Calculated properties

monoclinic CaLaCoNbO6 (Pc, monoclinic), at T = 600 K / r2SCAN+U / lattice thermal conductivity within one 100 nm grain (a) 1.7 W/(m K) / lattice thermal conductivity within one 100 nm grain (b) 1.5 W/(m K) / lattice thermal conductivity within one 100 nm grain (c) 1.6 W/(m K)
trigonal strontium manganese rhodium oxide SrMnRhO6 (P312, trigonal), at T = 600 K / r2SCAN meta-GGA / cubic forces at classical thermal displacements percent of harmonic 22 / four phonon percent of heat carrying phonons scattering 11 / tunnelling percent of conductivity 11
cubic samarium nitride SmN (Fm-3m, cubic), p-type carriers / r2SCAN + spin-orbit coupling (remark: The undoped crystal's own electrons and holes change the coefficient by 10 μV/K or more up to 10¹⁹ per cm³ at 300 K, up to 10²⁰ at 600 K and up to 10²⁰ at 900 K, and the second set's often at heavier doping and lower temperature too. Those values, of which some even have their sign reversed, hang on the gap, and on giving electrons and holes the same relaxation time. r2SCAN usually makes a gap too narrow. In the DFT code and without spin-orbit coupling, HSE06 gives these bands a gap of 0.65 eV) / Seebeck coefficient at 600 K (doping 1e+18 per cm³) -90 μV/K / Seebeck coefficient at 600 K (doping 1e+19 per cm³) 32 μV/K / Seebeck coefficient at 600 K (doping 1e+20 per cm³) 253 μV/K / Seebeck coefficient at 600 K (doping 1e+21 per cm³) 131 μV/K
CoMnP2O7 (P1) / r2SCAN+U and HSE06 (remark: signs depend on the cell's orientation) / piezoelectric strain coefficient (d31) 0.2 pC/N / piezoelectric strain coefficient (d32) 7.2 pC/N / piezoelectric strain coefficient (d33) -8.2 pC/N / piezoelectric strain coefficient (d34) 3.9 pC/N / piezoelectric strain coefficient (d35) 3.4 pC/N / piezoelectric strain coefficient (d36) 1.4 pC/N